First-principles data

## Ta2Mo4C3N3 [Pmm2], spin-orbit: if heavy
the Boltzmann equation for a metal (r²SCAN, scaled by Ziman's formula, with PBEsol's spin-orbit correction) results
ρ_ph(77 K) from Ziman's resistivity formula: 0.70 uOhm cm

## Cs6MgTl6Sn6 [R-3]
r²SCAN results
volume: 42 Å³/atom